Calculated properties

MoC (space group P-6m2), Co migration by the vacancy mechanism, on Mo's site, paired with a vacancy of Mo by HSE06 on r2SCAN geometries (remark: not checked against measurements; a hybrid on so coarse a k-mesh is unreliable in a metal; activation energies built on it missed their lab check) → migration energy in the (001) plane 2.61 eV
reaction IrCl(CO)3(g) + Al(CH3)2Cl(g) + 1/2 H2(g) → Ir(s) + Al(CH3)Cl2(g) + 3 CO(g) + CH4(g) by optB88-vdW//rev-vdW-DF2 (remark: this method missed its lab check, putting depositions too far uphill) → reaction energy (electronic) 0.27 eV, reaction free energy at 200 °C with each gas at 1 bar -1.32 eV, reaction free energy at 300 °C with each gas at 1 bar -1.64 eV, reaction free energy at 400 °C with each gas at 1 bar -1.95 eV
TiN(111) + 1 ML O (next-layer N sites) + 1/3 ML H (on O), reaction O-H* + MoO2Br2 → O-MoO2Br* + HBr, 0.93 nm² cell by r2SCAN+rVV10 (remark: this method missed its lab check on barriers; crowded by its periodic images; the adsorbed molecule is an ion; the path was followed in a higher electronic state) → activation barrier from the adsorbed state 1.04 eV
GaN, (H_i + B_Ga) complex, charge +1, atom: N with 1 H at 1.01 Å and 3 Ga at 1.94 to 1.95 Å, 1.0 Å from the defect by r2SCAN ΔSCF (remark: such values missed their lab check) → N 1s core-level shift relative to the perfect crystal 1.06 eV, initial-state component of the nitrogen 1s XPS chemical shift, referenced to the defect-free host 0.63 eV, final-state contribution to the N 1s core-level shift relative to the perfect crystal 0.43 eV
defect complex of an oxygen vacancy and an added sulfur atom near the a-Al2O3/a-InGaZnO4 heterointerface, 1.5 Å into the amorphous InGaZnO4 from interface 1 by HSE06 (remark: one site in one model; a nearby site is lower; a lower state of another sort isn't counted; a lower structure may be missing; not checked against measurements) → passivation reaction energy (negative if exothermic) exchanging atoms with orthorhombic S8 (Fermi level at mid-gap of amorphous InGaZnO4) -0.05 eV, passivation reaction energy ΔE (reactant H2S, product H2, negative if exothermic), EF at amorphous InGaZnO4 midgap 0.37 eV
ZnInGaO4 (space group R3m), Li on Zn's site, ordered model, charge -1, no free-carrier scattering, averaged over directions by r2SCAN + T-matrix and Boltzmann transport (remark: this method missed its lab check on dopants that give free carriers; the defect's scattering is probably a little low; the real, disordered material conducts heat much less well) → defect concentration for a 10% reduction in lattice thermal conductivity at room temperature 1e+20 per cm³
H interstitial in an amorphous Ga-Zn mixed oxide (Ga:Zn = 5:1 by moles of metal), mean over samples by HISS + transition-state theory with r2SCAN prefactors (remark: a learned potential made the glass; the activation energy is too high, to judge by measurements) → base-10 logarithm of the defect diffusivity in cm²/s at 100 °C, Fermi energy at the conduction band edge, with trapping at charge -1 -25.4, base-10 logarithm of the defect diffusivity in cm²/s at 200 °C, Fermi energy at the conduction band edge, with trapping at charge -1 -20.3, base-10 logarithm of the defect diffusivity in cm²/s at 300 °C, Fermi energy at the conduction band edge, with trapping at charge -1 -16.9, base-10 logarithm of the defect diffusivity in cm²/s at 400 °C, Fermi energy at the conduction band edge, with trapping at charge -1 -14.6
a-In–Ga–Zn–O with cation ratio In:Ga:Zn = 5:1:6, O atom (bonded to 3 In and 1 Zn; to 3 In without the defect; 2.60 Å from the defect) at interstitial H (charge -1; as H on metal; nearest metals In at 1.9 Å, In at 2.0 Å, In at 2.2 Å, Zn at 2.9 Å and In at 3.5 Å) by r2SCAN (remark: not checked against measurements; a learned potential made the glass; usually not the lowest form at this charge; includes a lasting rearrangement of the glass; without the cell's charged background, about 0.2 eV higher per unit of positive charge; with the core hole its sign may differ) → ΔEB(O 1s, initial state) with respect to the pristine-film O average -0.54 eV, change in the atom's initial-state O 1s binding energy on introducing the defect -0.20 eV
gaseous Ta(SiH3)F4, name: tetrafluoro(silyl)tantalum by ωB97X-D3(BJ) → r(Ta-Si) 2.619 Å, shortest centre–ligand Ta–F bond distance 1.856 Å, longest Ta–F distance from the central atom to a ligand 1.878 Å, min ∠F-Ta-F 92 deg, maximum bond angle θ(F-Ta-F) 170 deg, min ∠F-Ta-Si 83 deg
amorphous In-Ga-Zn oxide (In:Ga:Zn = 2:1:2), O atom (bonded to 4 In; 3.21 Å from the defect) at interstitial H (charge +1; as a hydroxyl; nearest metals Zn at 2.5 Å, Zn at 2.5 Å, Zn at 2.5 Å, In at 2.6 Å and In at 2.7 Å) by r2SCAN (remark: not checked against measurements; a learned potential made the glass; the structure isn't a minimum in HSE06; without the cell's charged background, about 0.2 eV higher per unit of positive charge; with the core hole its sign may differ) → ΔEB(O 1s, initial state) with respect to the pristine-film O average 0.47 eV, change in the atom's initial-state O 1s binding energy on introducing the defect 0.11 eV
dissociation of Al(CH3CH(CH2)CH3)3I* into Al(CH3CH(CH2)CH3)2I* and CH3CH(CH2)CH3* on Al-terminated Al3Ta(110) by optB88-vdW//rev-vdW-DF2 (remark: the same calculation in rev-vdW-DF2 missed its lab check; only an estimate, as no saddle converged) → energy barrier for the surface reaction from the adsorbed initial state 0.51 eV
gaseous Me2CO⁺, doublet, cation of: acetone by ωB97X-D3(BJ) → minimum bond length d_min(C–H) 1.087 Å, length of the longest C–H bond 1.095 Å, internuclear distance of the C–C bond 1.517 Å, bond distance d(C–O) 1.204 Å